DFT results

compound, symmetry, system, functional, remark, result
(10-16) HfTiN2 surface, P6_3/mmc, -, r²SCAN, -, specific surface energy 2.1 J m-2
NaGeS2, P-1, -, HSE06, -, calculated minimum direct energy gap 2.88 eV; crystal density 2.62 g/cm3
Ag2MoO5, C2/c, -, r2SCAN+U, -, net magnetization 0.0 μB per atom
Tl4Au3Te4, C2/m, -, r2SCAN+rVV10, -, net magnetization 0.0 μB per atom
LiSc2Te4, R-3m, -, r²SCAN, -, net magnetization 0.0 μB per atom
Ta4InC3, P63/mmc, -, r²SCAN, -, crystal density 13.63 g/cm3; E_coh 7.75 eV per atom; Fermi-level density of states 0.33 per eV per atom
(0001) NiPd2Te3Se3 surface, P31m, NM calculation, r2SCAN+rVV10, -, specific surface energy 0.4 J m-2
(001) Sn3(SO4)2(SeO4)4 surface, P-1, -, r2SCAN+rVV10, -, EA (semi-local DFT) 6.53 eV; semilocal ionization energy 9.71 eV
Ti4C3Te, P6_3/mmc, -, r²SCAN, -, net magnetization 0.0 μB per atom
Ni5MnO6, P3112, -, r2SCAN+U, the magnetic order is undecided, largest atom-resolved magnetic moment 4.18 Bohr magnetons; magnetization 0.31 T; energy of the lowest non-ferromagnetic order relative to the ferromagnetic state -96 meV per magnetic atom
Bi2GeWO8, P-1, -, r²SCAN, -, crystal density 8.82 g/cm3; E_hull (compound itself excluded from the hull) 56 meV per atom; E_coh 5.04 eV per atom
Mg7Ni4V4O17, P1, -, HSE06, -, cell volume per atom 10 Å³/atom